First-principles data

the gas-phase reaction GaMe2(vinyl) → GaMe2 + vinyl was studied in PBE0-D3(BJ), where its d_reactant(Ga-C), leaving ligand equals 1.950 Å, its Wiberg-Mayer bond order to the leaving group (total) equals 0.87, its relaxed force constant of the cleaved bond, before cleavage equals 241 N/m, its Σq_Bader over the atoms of the leaving ligand, reactant state equals -0.46 e and its electronic dissociation energy to frozen fragments equals 378 kJ mol⁻¹.